Computed values

compound, space group, theory, calculated density [g cm⁻³], decomposition energy ΔE_d (compound minus competing phases) [meV/atom], cohesion energy [eV atom⁻¹], density of states at the Fermi level [per eV per atom]
Zr2Re3Ru, P63/mmc, GGA-PBE, 13.46, 30, 7.49, 0.85